First-principles data

Q: What does r²SCAN give for NaNdO₂ (I4₁/amd)?
A: The magnitude of the O quadrupole coupling constant is 1.01 MHz and the highest pure quadrupole resonance frequency of oxygen is 0.277 MHz.